compound; symmetry; system; method; remark; result
gas-phase DEA channel Zr(OH) + e⁻ → Zr⁻ + OH; -; -; ωB97M-V//ωB97X-D3(BJ); "not checked against measurements; an atom's spin-orbit lowering may be too small"; thermochemical threshold energy at 0 K 4.89 eV
rhombohedral Al₅Mo; R3̄c; Al_Mo-V_Mo pair; r2SCAN + transition-state theory with r2SCAN vibrations; "this method missed its lab check on diffusion in compounds; uses lower magnetic states in which it wasn't relaxed"; log10 of the defect's own diffusion coefficient in cm²/s at 300 °C (in the basal plane) -35.3
Ni2Al3; P-3m1; stoichiometric crystal; PBEsol + transition-state theory with r2SCAN vibrations; "the same calculation in r2SCAN missed its lab check on diffusion in compounds; leaves out a mechanism that could be faster; a lower path may exist"; "Arrhenius activation energy at 300 °C of the net-transport (not tracer) diffusivity of whole formula units (in the basal plane) 3.21 eV; log10 of the net-transport (not tracer) diffusivity of whole formula units in cm²/s at 100 °C (in the basal plane) -44.9; log10 of the net-transport (not tracer) diffusivity of whole formula units in cm²/s at 300 °C (in the basal plane) -29.7; log10 of the net-transport (not tracer) diffusivity of whole formula units in cm²/s at 400 °C (in the basal plane) -25.5"
defect complex of Ge_In and H near the interface of amorphous HfO₂ on amorphous In₃GaZn₂O₈; -; d_int = 3.3 Å (in a-In₃GaZn₂O₈, from interface #1); r2SCAN; "one site in one model; a metastable level in HSE06; the glass itself may hold the carrier; the same calculation in HSE06 missed its lab check"; transition level above valence band of amorphous In3GaZn2O8 (+1/0) 0.80 eV
H⁺ fragment ion production via e⁻ + GaH₂ → GaH + H⁺ + 2e⁻ in the gas phase; -; -; PBE0-D3(BJ)//ωB97X-D3(BJ); not checked against measurements; thermochemical threshold energy at 0 K 15.31 eV
fluorine incorporated in place of oxygen in an amorphous oxide of In, Ga and Zn in the atomic ratio 3:2:1; -; at an O site with original Ga–O bonds of 1.85 and 1.97 Å and In–O bonds of 2.25 and 2.63 Å, EF at the CBM, referenced to ½F₂ and ½O₂; HISS; "a learned potential made the glass; not checked against measurements; one site in one model"; "formation energy (charge +1) -0.20 eV; formation energy (charge -1) 0.55 eV"
bare Si(100), with buckled dimers (p(2×2)) versus amorphous Si3N4 with 4.3 NH2 and 4.3 NH per nm²; -; initial uptake of Ge2H6 with no inhibitor, precursor partial pressure 10 Pa; transition-state theory on optB88-vdW//r2SCAN+rVV10 (no better than guessing on published processes); "r2SCAN+rVV10 missed its lab check on sticking probabilities; first steps on ideal surfaces, not a film's selectivity; one patch of a glass that a learned potential made; the limits are for a further step that takes 1 s or no time; the slab has a lower form; this approach missed its lab check on selectivity"; "lower limit of log10 of the uptake rate on bare Si over that on Si3N4 (400 °C) 4.9; lower limit of log10 of the uptake rate on bare Si over that on Si3N4 (500 °C) 4.1; lower limit of log10 of the uptake rate on bare Si over that on Si3N4 (600 °C) 2.4; upper limit of log10 of the uptake rate on bare Si over that on Si3N4 (400 °C) 10.3; upper limit of log10 of the uptake rate on bare Si over that on Si3N4 (500 °C) 9.0; upper limit of log10 of the uptake rate on bare Si over that on Si3N4 (600 °C) 8.6"
vacancy-compensated Ca-doped Pca2₁ ZrO₂, Ca on 6.25% of cation sites and vacancies on 3.12% of O sites; -; no applied stress, one SQS realization with cell contents Zr₃₀Ca₂O₆₂; HSE06; the polar phase is strongly distorted; "mean static permittivity (at fixed strain) 31.4; static permittivity along the long axis a (at fixed strain) 22.8; static permittivity along b (at fixed strain) 30.3; static permittivity along the polar axis c (at fixed strain) 41.2"
neutral Na atom interacting with a neutral Ge atom in vacuum; -; lowest state found, referenced to the free atoms; scalar-relativistic Hartree-Fock; not checked against measurements; "interaction energy (1 Å apart) 57.66 eV; interaction energy (1.1 Å apart) 37.45 eV; interaction energy (1.2 Å apart) 25.33 eV; interaction energy (1.3 Å apart) 17.74 eV; interaction energy (1.4 Å apart) 12.75 eV; interaction energy (1.5 Å apart) 9.267 eV"
bare W(110); -; ordered monolayer of the phosphonic acid C12H24F3O3P (R-PO(OH)2 → RPO3H* + ½ H2, R = 12,12,12-trifluorododecyl), 3.54 molecules per nm², 1 per cell; BEEF-vdW on rev-vdW-DF2 geometries; "this kind of calculation missed its lab check; such changes were mostly too negative"; change in work function on coating -1.29 eV
theta-CuAl₂; -; Li atom occupying a Cu lattice site; r2SCAN; not checked against measurements; "lowest principal value of the elastic dipole (positive if it expands the crystal) 0.3 eV; middle principal value of the elastic dipole (positive if it expands the crystal) 1.6 eV; highest principal value of the elastic dipole (positive if it expands the crystal) 1.6 eV"
the reaction Ta(CH3O)2* + H* → Ta(CH3O)* + CH3OH* on N-terminated ε-TaN(10-11); -; -; rev-vdW-DF2; "the saddle is only one stage's, and another may be higher; DFT didn't follow the whole path"; "Ta-O distance in the transition state (breaking bond) 3.58 Å; O-H distance in the transition state (forming bond) 0.99 Å; magnitude of the transition state's imaginary frequency (rigid slab) 48 cm-1; net Bader charge on the adsorbate in the transition state 0.80 e; zero-point correction to the forward barrier 0.05 eV"
single Li atom on unsupported 1H-phase MoSe₂ monolayer with a pore left by removing one Mo and its full shell of six Se; -; -; r2SCAN+rVV10; "not checked against measurements; the top is a crossing of two electronic states; the empty opening is metastable; assumes that the spin changes freely; leaving the opening costs more"; barrier to pass through the sheet from its deepest site 0.07 eV
H-terminated Si(110) (apart from the reaction site); -; band of the bend of GeH bonded to two Ge (one mode per cell) at the reacting site after the step GeH3* → GeH* + H2(g) (at two bonded surface atoms (Ge-GeH3 and Ge-H)), 1.3 nm² supercell; rev-vdW-DF2; "not checked against measurements; the product may have lower forms"; infrared intensity (per cell, field normal to the surface) 4.3 km/mol
a-InGaZnO₄ at a low density of 4.75 g/cm³; -; O atom (neighbours Zn at 1.90 Å (which has 4 O), Zn at 1.93 Å (4 O), In at 2.08 Å (4 O)), quenched, defect-free, sample ID 3, 1 eV broadening applied, energy calibrant: measured ZnO peak; r2SCAN with a full core hole; "not checked against measurements; a learned potential made the glass"; "peak cross-section of the O K-edge absorption (1st of 3 peaks) 0.97 Mb; peak cross-section of the O K-edge absorption (2nd of 3 peaks) 0.43 Mb; peak cross-section of the O K-edge absorption (3rd of 3 peaks) 0.54 Mb"
hydroxylated α-Al₂O₃(0001) (15.3 bridging OH/nm²); -; band of the Si-N stretch of N bonded to two C and Si (one mode per cell) at the reacting site after the step O-H* + SiMe2(NMe2)2 → O-SiMe2(NMe2)* + HNMe2, 1.4 nm² supercell; r2SCAN+rVV10; "not checked against measurements; the product may have lower forms"; infrared intensity (per cell, field normal to the surface) 5.5 km/mol
*TiHI₃ → *TiI₃ + *H on Al₃Ti(110) (Al-terminated); -; -; optB88-vdW//rev-vdW-DF2; this method puts whole depositions too far uphill; reaction energy (each species adsorbed separately) 0.31 eV
fcc Ca; -; J ∥ [101̄] on (111), single crystal, Fuchs-Sondheimer-type diffuse surfaces with p = 0; r2SCAN + a Boltzmann size-effect model; -; "thin-film resistivity at 295 K (5 nm thick) 16.2 μΩ cm; thin-film resistivity at 295 K (10 nm thick) 11.4 μΩ cm; thin-film resistivity at 295 K (20 nm thick) 8.77 μΩ cm"
Mn impurity in the Σ5 (001) twist GB of fcc Rh; -; solute at its minimum-energy site, area per solute 0.72 nm²; r2SCAN; -; "shortest Mn-Rh distance from the solute 2.74 Å; Bader charge of the Mn solute 0.92 e; Hirshfeld magnetic moment of the Mn solute 3.95 μB; Voronoi volume of the Mn solute 15.4 Å³"
beta-Si₃N₄; -; Rh at an interstitial site, μ_tot(q = -1) = 0 μB, μ_tot(q = -2) = 1 μB; HSE06; "one charge is never the lowest (negative U); such values missed their lab check"; "relaxation energy (charge -1, from the geometry of charge -2) 1.00 eV; Huang Rhys factor (charge -1, from the geometry of charge -2) 24; effective phonon energy (charge -1, along the -1/-2 configuration coordinate) 36 meV; effective phonon energy (charge -2, along the -1/-2 configuration coordinate) 39 meV; emission width at 0 K (hole capture at charge -2) 0.54 eV"
N dopant at the O site of amorphous In-Zn-O with cation ratio In:Zn = 2:1; -; mean value over the sites; HSE06 (relaxed in HSE06); "a learned potential made the glass; not checked against measurements, and a related check on crystals missed"; "transition level below conduction band (+1/0) 0.11 eV; transition level below conduction band (0/-1) 0.40 eV; transition level above valence band (+1/-1) 1.70 eV; transition level above valence band (+1/0) 1.87 eV; transition level above valence band (0/-1) 1.57 eV"
the gas-phase dissociation ZrCl3(OMe) → ZrCl2(OMe) + Cl; -; -; B2GP-PLYP-D3(BJ)//ωB97X-D3(BJ); not checked against measurements; bond dissociation energy at 0 K 5.04 eV
tetragonal (P42/nmc) Hf0.5Zr0.5O2 with Al on 6.25% of the cation sites, Sc on 6.25% of the cation sites and compensating vacancies on 3.12% of the O sites; -; stress-free, one quasi-random Hf14Zr14Al2Sc2O62 cell; r2SCAN+rVV10; "this method missed its lab check; the tetragonal cell is distorted, and is tetragonal only on average; the cell is held, and may deform if free; linear only in small fields"; "mean static permittivity (at fixed strain) 40.5; lowest principal static permittivity (at fixed strain) 24.8; middle principal static permittivity (at fixed strain) 38.2; highest principal static permittivity (at fixed strain) 58.3"
gas-phase reaction Zr(tBu)4 → Zr(tBu)3 + tBu; -; -; a collision-limit estimate on ωB97M(2)//PBE0-D3(BJ); not checked against measurements; "log10 of an upper bound on the high-pressure rate constant in s⁻¹ (200 °C) -7.1; log10 of an upper bound on the high-pressure rate constant in s⁻¹ (300 °C) -2.1; log10 of an upper bound on the high-pressure rate constant in s⁻¹ (400 °C) 1.4"
neutral Ga atom interacting with a neutral Zr atom in vacuum; -; putative electronic ground state; scalar-relativistic r2SCAN; -; "energy of the next electron configuration found above the lowest (1.4 Å apart) 0.40 eV; energy of the next electron configuration found above the lowest (1.5 Å apart) 0.08 eV; energy of the next electron configuration found above the lowest (1.6 Å apart) 0.17 eV; energy of the next electron configuration found above the lowest (1.8 Å apart) 0.42 eV; energy of the next electron configuration found above the lowest (2 Å apart) 0.09 eV; energy of the next electron configuration found above the lowest (2.2 Å apart) 0.43 eV"
amorphous gallium-zinc oxide (1:1 Ga:Zn); -; "O atom (bonded to 1 Ga and 3 Zn; 2.77 Å from the defect) at interstitial H (charge -1; as a hydroxyl; nearest metals Ga at 2.4 Å, Zn at 2.4 Å, Zn at 2.7 Å, Zn at 3.1 Å and Zn at 3.2 Å)"; r2SCAN; "not checked against measurements; a learned potential made the glass; metals trap two of the electrons, and in HSE06 such forms are almost never as stable as charge +1; includes a lasting rearrangement of the glass; without the cell's charged background, about 0.2 eV higher per unit of positive charge; with the core hole its sign may differ"; "initial-state O 1s binding-energy shift (relative to its element's mean in the defect-free film) 0.55 eV; initial-state O 1s binding-energy shift (relative to the same atom without the defect) 0.10 eV"
cubic Ir; Fm3̄m; Bi substitutional; r2SCAN; -; "relaxation volume (216-site supercell) 8.8 Å³; distance from the defect atom to the nearest Ir atom 2.79 Å; Bader charge of the Bi defect atom 0.95 e"
Cu₂Cd Laves phase; P6₃/mmc; -; RPBE; not checked against measurements; "Fermi surface area summed over both spins 31.4 Å⁻²; mean Fermi velocity 9.35 ×10⁵ m/s; density of states at the Fermi level 0.358 states/(eV atom)"
Heusler Pd2ZrAl; Fm-3m; r2SCAN structure; r2SCAN with spin–orbit coupling + Boltzmann transport with a constant mean free path; "not checked against measurements; the lattice has imaginary phonons at 295 K in one or more functionals"; "transverse orbital magnetoresistance Δρ/ρ (averaged over three axes, with field times mean free path at 100 T nm) 1.3 %; transverse orbital magnetoresistance Δρ/ρ (averaged over three axes, with field times mean free path at 1000 T nm) 43 %; longitudinal orbital magnetoresistance Δρ/ρ (averaged over three axes, with field times mean free path at 100 T nm) 0.82 %; longitudinal orbital magnetoresistance Δρ/ρ (averaged over three axes, with field times mean free path at 1000 T nm) 14 %"
gas-phase dissociative ionization e⁻ + AlCl2(OPh) → AlCl2 + OPh⁺ + 2 e⁻; -; -; PBE0-D3(BJ)//ωB97X-D3(BJ); not checked against measurements; thermochemical threshold energy at 0 K 12.58 eV
bare Ge(100) slab with p(2×2) dimer buckling; -; "surface Ge atom (bonded to 3 Ge, and to Ge of the adsorbate; 0.4 Å below the adsorbate-free surface's top heavy atom) beside reacted GeH4 (split into GeH3 (on Ge) and H (on Ge)), surface concentration Γ = 0.78 nm⁻²"; r2SCAN on r2SCAN+rVV10 geometries; other products may be lower; "Bader charge of Ge (ground state) -0.01 e; Bader charge of Ge (with the core hole, counting its charge) -0.38 e"
cyclo[CH(SiH3)CHCHCHCH] adsorbed on Si-terminated NiSi2(111); -; -; rev-vdW-DF2; -; "shortest bond from adsorbate C to surface Si 2.02 Å; Si-H bond length within the adsorbate 1.49 Å; Si-C bond length within the adsorbate 1.90 Å; longest C-C bond length within the adsorbate 1.55 Å"